Task: estimate the hybrid DFT (HSE06) result for TeS₇Cl₂ (space group Cm).
Answer: computed energy gap 2.93 eV

Task: estimate the mBJ result for CsK2Bi (space group Fm-3m).
Answer: band gap calculated with the modified Becke–Johnson potential 1.49 eV

Task: estimate the vdW-DF-cx result for SnBr2 (space group Fm-3m).
Answer: density ρ 4.94 g/cm3 and E_hull (compound itself excluded from the hull) 78 meV atom⁻¹
When SnBr2 (Pnma) is measured, the density is 4.92 g/cm³.

Task: estimate the r2SCAN+rVV10 result for BaAg₂C₃S₂ (space group R3̄m).
Answer: heat of formation -0.61 eV/atom

Task: estimate the hybrid DFT (HSE06) result for Li₅PS (space group P4/mmm).
Answer: computed energy gap 2.10 eV

Q: What does DFT (r2SCAN) give for Sr₂Fe₃NiAs₄ (space group Ccce)?
A: The computed energy gap is 0.00 eV.

Q: What does hybrid DFT (HSE06) give for KNaSi8 (space group P21/c)?
A: The computed smallest valence-to-conduction band separation at the same k-point is 0.37 eV.

Q: What does hybrid DFT (HSE06) give for Cu₂TiBr₆ (space group C2/m)?
A: The computed smallest valence-to-conduction band separation at the same k-point is 1.75 eV.